DFT results

Sr3SnO in P63/mmc, no. 194
functional: an optimally tuned hybrid (PBE-based)
optimally tuned αSR: 20.6 %
spread of the Wannier function used for tuning: 5.68 Å²

HfTiNbC3 in Imm2, no. 44
functional: PBEsol
formation energy: -0.84 eV atom⁻¹

MnCo2Pt3 in Cmmm
functional: r2SCAN
theoretical density: 15.12 g/cm3
decomposition energy (negative if stable): 41 meV atom⁻¹
atomisation energy per atom: 5.28 eV atom⁻¹
density of states at the Fermi level: 0.50 per eV per atom

Sr2MgCdSb2Te in R3m
functional: r2SCAN+rVV10
theoretical density: 5.06 g/cm3
decomposition energy (negative if stable): -3 meV atom⁻¹
atomisation energy per atom: 3.31 eV atom⁻¹

Tb3H5Se2 in P63/mmc
functional: HSE06
remark: 4f levels left out
calculated band-gap energy: 1.68 eV

NaDyO2 in R-3m
functional: r2SCAN+rVV10
CB to CB+1 separation ΔE at the CBM k-point: 2.06 eV
minimum VB1–VB2 splitting over states near the VBM: 0.00 eV
hole effective mass in the lightest direction: 2.72 m_0
hole effective mass in the heaviest direction: 3.79 m_0
magnitude of the exchange splitting of the valence band edge: 0.00 eV
splitting between the top two valence bands at the VBM: 0.00 eV

CaHf8Zr12Nb6N27 in Fm-3m, no. 225
functional: PBEsol
volume per atom: 11.4 Å3/atom

NbPd2Pt in Pmmn, no. 59
functional: r2SCAN
formation energy: -0.56 eV atom⁻¹